DFT results

When a Ga atom (bonded to 5 O; 2.45 Å from the defect) at interstitial H (charge +1; as a hydroxyl; nearest metals Ga at 2.4 Å, Ga at 2.4 Å, Ga at 2.5 Å, Ga at 2.5 Å and Ga at 2.6 Å) in non-crystalline Ga2O3 is calculated with HSE06 on r2SCAN geometries (remark: such values missed their lab check; a learned potential made the glass; the sign means little, as η is near 1), the ⁷¹Ga NMR quadrupolar coupling parameter C_Q is 29.6 MHz. When a Ga atom (bonded to 4 O; 3.71 Å from the defect) at two interstitial H from a split H2 (charge 0; as one H on metal and a hydroxyl; the metals nearest to either H are In at 1.8 Å, Ga at 2.3 Å, In at 2.7 Å, In at 2.7 Å and In at 2.8 Å) in amorphous InGaO_x (In/Ga = 1/1) is calculated with r²SCAN (remark: such values missed their lab check; a learned potential made the glass), the ⁷¹Ga NMR quadrupolar coupling parameter C_Q is 18.1 MHz and the asymmetry parameter of the nuclear quadrupole interaction is 0.41. When a Ga atom (bonded to 4 O; 3.80 Å from the defect) at an O vacancy holding two H (charge 0; as two H on metals; the missing O was bonded to 4 In; nearest metals In at 2.1 Å, In at 2.2 Å, In at 2.4 Å, In at 2.6 Å and In at 3.8 Å) in amorphous InGaZnO_x (In/Ga/Zn molar ratio 3/1/1) is calculated with HSE06 on r2SCAN geometries (remark: such values missed their lab check; a learned potential made the glass; the structure isn't a minimum in HSE06), the ⁷¹Ga NMR quadrupolar coupling parameter C_Q is 25.3 MHz. When a Ga atom (bonded to 4 O at 1.82 to 1.89 Å) (the higher in coupling of 2 such) in amorphous In-Ga-Zn oxide (In:Ga:Zn = 3:2:1) (defect-free, quenched sample 7) is calculated with r2SCAN with semicore states (remark: such values missed their lab check; a learned potential made the glass), the ⁷¹Ga NMR quadrupolar coupling parameter C_Q is 20.5 MHz. We ran LAK on r2SCAN geometries on a Ga atom (bonded to 5 O; 3.92 Å from the defect) at an O vacancy (charge +2; the missing O was bonded to 1 Ga and 3 Zn; nearest metals Ga at 2.1 Å, Zn at 2.2 Å, Zn at 2.3 Å, Zn at 2.4 Å and Zn at 3.7 Å) in amorphous GaZnO_x (Ga/Zn = 1/1) (remark: such values missed their lab check; a learned potential made the glass) and found that its ⁷¹Ga NMR quadrupolar coupling parameter C_Q is -20.3 MHz. We ran r2SCAN with semicore states on a Ga atom (bonded to 4 O at 1.80 to 1.89 Å) in amorphous InGaZnO_x (In/Ga/Zn molar ratio 1/4/1) (sample 5, generated by quenching, no defect introduced) (remark: such values missed their lab check; a learned potential made the glass; the sign means little, as η is near 1) and found that its ⁷¹Ga NMR quadrupolar coupling parameter C_Q is 21.4 MHz. We ran LAK on r2SCAN geometries on a Ga atom (bonded to 5 O; 2.90 Å from the defect) at an O vacancy (charge +2; the missing O was bonded to 2 In and 1 Ga; nearest metals Ga at 2.0 Å, In at 2.3 Å, In at 2.6 Å, Ga at 2.9 Å and Ga at 3.7 Å) in amorphous InGaO_x (In/Ga = 2/1) (remark: such values missed their lab check; a learned potential made the glass) and found that its ⁷¹Ga NMR quadrupolar coupling parameter C_Q is 10.5 MHz. We ran LAK on r2SCAN geometries on a Ga atom (bonded to 5 O at 1.88 to 2.03 Å) in amorphous GaZnO_x (Ga/Zn = 5/1) (sample 8, generated by quenching, no defect introduced) (remark: such values missed their lab check; a learned potential made the glass) and found that its ⁷¹Ga NMR quadrupolar coupling parameter C_Q is 7.5 MHz. We ran LAK on r2SCAN geometries on a Ga atom (with a share of the trapped electrons; neighbours O at 1.85, 1.93 and 2.03 Å; nearest metal Ga at 2.54 Å; 1.59 Å from the defect) at an O vacancy with one H 2.2 Å away (charge -1; as H on metal; the missing O was bonded to 2 Ga and 1 Zn; the metals nearest to the vacant site are Ga at 1.6 Å, Ga at 1.6 Å, Zn at 2.1 Å, Ga at 3.2 Å and Zn at 3.4 Å) in InGaZnO4 quenched into the amorphous state at 3 K ps⁻¹ (remark: such values missed their lab check; a learned potential made the glass; metals trap two of the electrons, and in HSE06 such forms are almost never as stable as charge +1) and found that its ⁷¹Ga NMR quadrupolar coupling parameter C_Q is -29.4 MHz and its asymmetry parameter of the nuclear quadrupole interaction is 0.54. When a Ga atom (bonded to 4 O; to 5 O without the defect; 2.30 Å from the defect) at an O vacancy (charge 0; the missing O was bonded to 2 Ga and 2 Zn; nearest metals Zn at 1.5 Å, Ga at 1.5 Å, Zn at 2.3 Å, Ga at 2.3 Å and Ga at 3.5 Å) in amorphous InGaZnO_x (In/Ga/Zn molar ratio 1/3/2) is calculated with LAK on r2SCAN geometries (remark: such values missed their lab check; a learned potential made the glass), the ⁷¹Ga NMR quadrupolar coupling parameter C_Q is 21.4 MHz. When a Ga atom (bonded to 4 O; 2.97 Å from the defect) at interstitial H (charge -1; as H on metal; nearest metals Zn at 1.6 Å, In at 1.9 Å, Ga at 2.8 Å, In at 2.9 Å and Ga at 3.0 Å) in amorphous InGaZnO_x (In/Ga/Zn molar ratio 4/1/1) is calculated with r²SCAN (remark: such values missed their lab check; a learned potential made the glass; usually not the lowest form at this charge; includes a lasting rearrangement of the glass; the sign means little, as η is near 1), the ⁷¹Ga NMR quadrupolar coupling parameter C_Q is 15.8 MHz and the asymmetry parameter of the nuclear quadrupole interaction is 0.96. When a Ga atom (bonded to 4 O; 2.51 Å from the defect) at an O vacancy holding two H (charge +2; as one H on metal and a hydroxyl; the missing O was bonded to 2 Ga and 1 Zn; nearest metals Ga at 1.7 Å, Zn at 2.0 Å, Ga at 2.5 Å, Zn at 2.9 Å and Ga at 3.1 Å) in amorphous GaZnO_x (Ga/Zn = 2/1) is calculated with r²SCAN (remark: such values missed their lab check; a learned potential made the glass; includes a lasting rearrangement of the glass), the ⁷¹Ga NMR quadrupolar coupling parameter C_Q is 24.0 MHz and the asymmetry parameter of the nuclear quadrupole interaction is 0.74.